W2MoSi6 [C222], -2.4% biaxial strain in the (100) plane | DFT (PBEsol) | E_strain: 27.33 meV/atom | mean in-plane stress (negative in compression): -14.37 GPa